Computed values

Ga2SiTe [I-42d] / PBEsol+D3 / bulk modulus: 60 GPa
InB3Sb2As2 [Amm2], -1.5% biaxial strain in the (001) plane / HSE06 / cell volume per atom: 19 Å3/atom
Bi$_{2}$GeO$_{5}$ [Cmc2$_{1}$, orthorhombic] / optB88-vdW / calculated direct band gap: 2.663 eV [observed: Bi2GeO5 (orthorhombic, Cmc21): optical gap = 3.35 eV (powder, nanostructure, from absorption edge near 370 nm, nanosheet microflowers, UV-vis diffuse reflectance)]
Pb$_{3}$O$_{4}$ [Pbam, orthorhombic], +4.5% uniaxial deformation along [010] / AK13 / mean clamped-ion dielectric constant: 5.305 / directionally averaged long-wavelength refractive index: 2.303 [observed: unstrained Pb3O4 (minium): refractive index = 2.42 (at 589 nm, single listed value)]
IrRhIn2 [Fm-3m] / PET-MAD-S 1.6 (machine-learned potential) / bulk modulus: 156 GPa
La$_{4}$CuIn$_{3}$ [Pmm2, orthorhombic], +1% uniaxial deformation along [010] / HSE06 / DOS near E$_{F}$ (about ±0.2 eV): 0.692 states/eV per atom / energy relative to the unstrained structure: 0.367 meV atom⁻¹ / uniaxial stress (+ tensile, − compressive): 0.287 GPa
LaTiAlGe$_{2}$ [I$\bar{4}$m2, tetragonal] / PBEsol+DMFT / largest local d moment surviving at long times in the paramagnet: 0.274 μ_B / largest equal-time local magnetic moment of any d shell: 1.656 μ_B / quasiparticle mass renormalisation: 1.133
RuRhPtAl$_{3}$ [Amm2, orthorhombic], +3% biaxial (001) strain at constant perpendicular cell length / HSE12 / DOS near E$_{F}$ (about ±0.2 eV): 0.149 states/eV per atom / energy relative to the unstrained structure: 35.99 meV atom⁻¹ / mean in-plane stress σ$_{∥}$ (positive = tensile): 13.34 GPa
Sc2Ru3Sn [Cmmm] / OFR2 / cell volume per atom: 16 Å3/atom
Cd3Se2Te [P3m1] / optPBE-vdW / cell volume per atom: 32 Å3/atom
Zr$_{2}$SnN [R3m, rhombohedral] / HSE06 / calculated energy band gap: 0.0 eV
TiZn2Si [P4/mmm] / SOGGA (remark: without LO-TO splitting) / highest optical phonon frequency at Γ: 352 cm⁻¹
InGaO$_{3}$ [R3c, rhombohedral] / r2SCAN (remark: without LO-TO splitting) / highest optical phonon frequency at Γ: 657 cm⁻¹
RaPbTeO6 [P312] / LDA (remark: doubtful: it includes the strain energy of another functional's geometry) / formation enthalpy: -1.8 eV atom⁻¹
AuNCO [Cmcm, orthorhombic], lattice parameters set to AgNCO values / r2SCAN+D3(BJ) / calculated energy band gap: 1.0 eV
Fr$_{2}$WOCl$_{5}$ [I4mm, tetragonal] / TM / DOS near E$_{F}$ (about ±0.2 eV): 0.481 states/eV per atom